Calculated properties

Formula; Space group; Case; Theory; Remark; Result
zinc-blende MgSe; -; Mn substitutional on Mg, on 1 of 27 sublattice sites; DFT (r2SCAN); -; "cell spin magnetic moment 5 Bohr magnetons; max. atomic spin moment ms 4.468 Bohr magnetons"
Ti-Au compound TiAu2; I4/mmm; Cd substitutional on Au, on 1 of 18 sublattice sites; PET-OMat-S (machine-learned potential); -; ΔE_sub 0.96 eV
YbPdPb; P-62m; (10-10) surface, 20.3 Å film; DFT (r2SCAN); -; E_surf 0.99 J m⁻²
RbFeO6I; P312; -; hybrid DFT (HSE06); -; E_form -0.87 eV/atom
FeSi-type RuSi; P213; Te substitutional on Si, on 1 of 16 sublattice sites; DFT-PBEsol; -; ΔE_sub 3.12 eV
Pt-Cu-Zn compound PtCu6Zn; P4/mmm; neutral antisite Zn on the Cu sublattice (site 1 of 2), cell size N_atoms = 32; r2SCAN+D3(BJ)-ATM+SOC; -; mean density of states in a window of roughly ±0.4 eV centred on EF 0.275 states/eV per atom
Au-Zn-Ga compound AuZn4Ga; P4/mmm; -; hybrid DFT (HSE06); -; mean density of states in a window of roughly ±0.2 eV centred on EF 0.174 states/eV per atom
Nb3Ni5Sb5; P1; Mo substituting for Nb (site 1 of 2), 1 in 6; DFT (LDA); doubtful: it includes the strain energy of another functional's geometry; ΔE_sub 1.52 eV
La-Au-Ga compound La2AuGa7; P-4m2; Ag substitutional on Au, on 1 of 4 sublattice sites; OFR2; -; mean density of states in a window of roughly ±0.4 eV centred on EF 0.305 states/eV per atom
Zr-Ta-Co-Ni compound ZrTaCoNi3; R3m; -; RPA@PBEsol; doubtful: it includes the strain energy of another functional's geometry; E_form -0.26 eV/atom
Nb4VGa3; I4/mcm; (101) surface, 8.9 Å film; DFT-PBEsol; -; E_surf 2.40 J m⁻²
Sc-Zn-Sn compound Sc2Zn2Sn; -; (100)-cut slab, around 10 Å in thickness, indices relative to the ordered structure's axes, outermost Sc exchanged for Lu; hybrid DFT (HSE06); -; mean density of states in a window of roughly ±0.2 eV centred on EF 0.454 states/eV per atom